First-principles data

We ran RPBE on an isolated Mo adatom on Cu(111) whose top layer contains Pb at a fraction of 1/4 (remark: the same calculation in r2SCAN+rVV10 missed its lab check on metal adatoms; the adatom is metastable, as it's lower once it enters or rearranges the surface; functionals disagree on its spin; the added element's arrangement is assumed) and found that its energy of adsorption from the free atom (negative for stable adsorption) is -2.347 eV. When an isolated Ru adatom on Ta(110) whose top layer contains Ag at a fraction of 1/4 is calculated with DFT-PBEsol (remark: the same calculation in r2SCAN+rVV10 missed its lab check on metal adatoms; the added element's arrangement is assumed), the energy of adsorption from the free atom (negative for stable adsorption) is -7.307 eV.